Computed values

Ba3SrIr (space group Cc) by r2SCAN+rVV10 => calculated band gap 0.0 eV
SrEu<sub>2</sub>I<sub>6</sub> (space group P-31m, trigonal) by HSE06 => calculated band gap 3.4 eV
Sr<sub>2</sub>Cu<sub>2</sub>PuS<sub>5</sub> (space group C2/m, monoclinic) by HSE06 => calculated band gap 0.7 eV
ferric chloride (space group P312, trigonal) by HSE06 => calculated band gap 2.9 eV
Na<sub>5</sub>Tb<sub>4</sub>Si<sub>4</sub>O<sub>16</sub>F (space group I-4, tetragonal) by HSE06 (remark: 4f levels left out) => calculated band gap 6.6 eV
lanthanum magnesium hexaaluminate (space group P6<sub>3</sub>mc, hexagonal) by r2SCAN => calculated band gap 5.0 eV
PbSb2Te4 (space group R-3m) by HSE06 => calculated band gap 0.6 eV
Cs<sub>2</sub>Ag<sub>2</sub>TiSe<sub>4</sub> (space group C222, orthorhombic) by r2SCAN+rVV10 => calculated band gap 1.6 eV
CaAsP (space group C2) by HSE06 => calculated band gap 1.0 eV
Na<sub>2</sub>MoBr<sub>6</sub> (space group R-3, rhombohedral) by HSE06 => calculated band gap 1.1 eV
La<sub>2</sub>Ni<sub>4</sub>InP<sub>3</sub> (space group P-4m2, tetragonal) by HSE06 => calculated band gap 0.0 eV
Tl2Ca2US6 (space group C2/m) by HSE06 => calculated band gap 2.2 eV
TaMoGaC (space group P-6m2, hexagonal) by r2SCAN => calculated band gap 0.0 eV
Ag2(PF6)F2 (space group P-3m1) by HSE06 => calculated band gap 0.0 eV
NiAu<sub>8</sub> (space group I4/mmm, tetragonal) by r2SCAN => calculated band gap 0.0 eV
Rb2AlBr5 (space group I4mm) by HSE06 => calculated band gap 4.4 eV
Sr<sub>3</sub>Ag<sub>8</sub>In<sub>3</sub> (space group Immm, orthorhombic) by r2SCAN => calculated band gap 0.0 eV
RbMg2Zn2P3 (space group R-3m) by HSE06 => calculated band gap 0.9 eV
Ce<sub>4</sub>NpS<sub>10</sub> (space group I4/m, tetragonal) by HSE06 => calculated band gap 1.7 eV
Li<sub>2</sub>AgScBr<sub>6</sub> (space group R3, rhombohedral) by HSE06 => calculated band gap 3.8 eV
Fe<sub>2</sub>VTe<sub>4</sub> (space group C2/m, monoclinic) by HSE06 => calculated band gap 0.0 eV
AgInSiSe<sub>4</sub> (space group I-4, tetragonal) by HSE06 => calculated band gap 2.4 eV
CdBeSe<sub>2</sub> (space group Pmc2<sub>1</sub>, orthorhombic) by GW (G0W0@r2SCAN) => calculated band gap 2.9 eV
La3YS4 (space group C2/m) by r2SCAN => calculated band gap 0.0 eV
Na4Fe2O5 (space group P21/c) by HSE06 => calculated band gap 3.7 eV
BaCuGaF<sub>6</sub> (space group C2, monoclinic) by HSE06 => calculated band gap 3.4 eV
RbBe<sub>2</sub>PuCl<sub>8</sub> (space group R-3, rhombohedral) by HSE06 => calculated band gap 3.6 eV
Pa<sub>2</sub>Os<sub>3</sub>Si (space group R-3m, rhombohedral) by r2SCAN => calculated band gap 0.0 eV
EuCoO<sub>3</sub> (space group Pnma, orthorhombic) by HSE06 => calculated band gap 2.8 eV
Na3LiNiTeO6 (space group C2) by HSE06 => calculated band gap 4.0 eV
PdGa<sub>2</sub>Br<sub>4</sub>Cl<sub>4</sub> (space group C2/m, monoclinic) by HSE06 => calculated band gap 2.9 eV
CaMn<sub>2</sub>O<sub>4</sub> (space group Pnma, orthorhombic) by HSE06 => calculated band gap 1.6 eV